Computed values

AgZnGa (P3m1) by DFT-r2SCAN → shear modulus 15 GPa, Young's modulus 42 GPa
Y4Sb3Te (Pmmm) by r²SCAN+rVV10 → shear modulus 42 GPa, Young's modulus 104 GPa
LaAg3S3 (R-3) by DFT-r2SCAN → shear modulus 22 GPa, Young's modulus 58 GPa
cobalt thiogallate (CoGa2S4) (I-4) by DFT-r2SCAN → shear modulus 31 GPa, Young's modulus 78 GPa
KCuMg3V3O12 (C2/c) by r²SCAN+U → shear modulus 46.1 GPa, Young's modulus 121 GPa
AlV3O9 (C2/c) by DFT-r2SCAN → shear modulus 35 GPa, Young's modulus 85 GPa
Ca2CuAl2 (Immm) by DFT-r2SCAN → shear modulus 34 GPa, Young's modulus 83 GPa
GeV2O7 (Pa-3) by DFT-r2SCAN → shear modulus 42 GPa, Young's modulus 103 GPa
TiV3Ga2C2 (P3m1) by DFT-r2SCAN → shear modulus 128 GPa, Young's modulus 310 GPa
ScNi (Pm-3m) by DFT-r2SCAN → shear modulus 49 GPa, Young's modulus 129 GPa
TlTeF5 (Pnma) by r²SCAN+rVV10 → shear modulus 10 GPa, Young's modulus 27 GPa
HfCuSi2 (P4/nmm) by DFT-r2SCAN → shear modulus 94 GPa, Young's modulus 231 GPa
CaSn4Te5 (Immm) by r²SCAN+rVV10 → shear modulus 28 GPa, Young's modulus 71 GPa
As8Se3 (R-3m) by r²SCAN+D4 → shear modulus 23 GPa, Young's modulus 57 GPa
AgSeO4 (C2/c) by DFT-r2SCAN → shear modulus 13 GPa, Young's modulus 32 GPa
ordered NiSn0.25Ge0.75 (Imm2) by DFT-r2SCAN → shear modulus 49 GPa, Young's modulus 132 GPa